Simulation summary

Si dangling bond back-bonded to two Si and one O near the Al2O3/Si(001) interface, 0.6 Å into the Si from interface 2, the lower (001) face of Si against Al2O3, total charge 0, reaction: Si• + H2 → Si-H + H
functional: r2SCAN meta-GGA
remark: one path at one site in one model; the released atom ends up bonded, not free; the same calculation in HSE06 missed its lab check
Ea,fwd: 0.89 eV

Si3≡Si• dangling bond near the HfO2/Si(001) interface, 0.7 Å into the Si from interface 2, the lower (001) face of Si against HfO2, total charge 0, reaction: Si• + H2 → Si-H + H
functional: RPBE
remark: one path at one site in one model; the released atom ends up bonded, not free; the same calculation in HSE06 missed its lab check
Ea,fwd: 0.96 eV
reverse activation energy: 0.98 eV
reaction energy: -0.02 eV

a Si dangling bond (backed by two N and one O) near the interface of Si2N2O on Si(001), 3.5 Å into the amorphous Si2N2O from interface 1, total charge 0, reaction: Si• + H2 → Si-H + H
functional: r2SCAN meta-GGA
remark: one path at one site in one model; not checked against measurements
Ea,fwd: 0.24 eV
reverse activation energy: 0.08 eV
reaction energy: 0.16 eV

silicon dangling bond with two O back-bonds and one Si back-bond near the SiO2/Si(110) interface, 1.4 Å into the amorphous SiO2 from interface 1, total charge 0, reaction: Si-H + H′2 → Si-H′ + HH′
functional: RPBE
remark: one path at one site in one model; the same calculation in HSE06 missed its lab check
Ea,fwd: 1.81 eV
reverse activation energy: 2.41 eV
reaction energy: -0.60 eV

a C dangling bond (backed by three Si) near the interface of SiO2 on the polar faces of 4H-SiC, 0.8 Å into the 4H-SiC from interface 2, the C face, (000-1), of 4H-SiC against SiO2, total charge 0, reaction: C-H + H′2 → C-H′ + HH′
functional: RPBE
remark: one path at one site in one model; the same calculation in HSE06 missed its lab check
Ea,fwd: 3.55 eV
reverse activation energy: 3.37 eV
reaction energy: 0.18 eV

near-interface trivalent silicon (two N back bonds, one O back bond), Si4O5N2 on Si(001), 4.1 Å into the amorphous Si4O5N2 from interface 1, total charge 0, reaction: Si-H + H′2 → Si-H′ + HH′
functional: RPBE
remark: one path at one site in one model; not checked against measurements
Ea,fwd: 1.87 eV
reverse activation energy: 3.09 eV
reaction energy: -1.21 eV

O vacancy near the interface of HfO2/SiO2 on the Si(001) substrate, 4.5 Å into the amorphous HfO2 from interface 2, the first interface of SiO2 with HfO2, total charge 0, reaction: the O vacancy + H2 → 2 H on its cations
functional: r²SCAN+rVV10
remark: one path at one site in one model; not checked against measurements
Ea,fwd: 0.27 eV
reverse activation energy: 1.92 eV
reaction energy: -1.65 eV

oxygen vacancy near the Al2O3/GaN(0001) interface, 4.8 Å into the amorphous Al2O3 from interface 1, the Ga face, (0001), of GaN against Al2O3, total charge 0, reaction: the O vacancy + H2 → 2 H on its cations
functional: r²SCAN+rVV10
remark: one path at one site in one model; not checked against measurements
Ea,fwd: 0.99 eV
reverse activation energy: 2.11 eV
reaction energy: -1.12 eV